Computed values

PBEsol run on Li2TeSeO6F2 in Cm (remark: doubtful: it includes the strain energy of another functional's geometry) finished: LiSeO3F–LiTeO3F mixing energy (C2/m endmembers as reference) = 3.592 meV per atom